Calculated properties

RuPt (P4/mmm), +6.75% shear strain between [100] and [001]; DFT-HSE06; calculated E_gap: 0.00 eV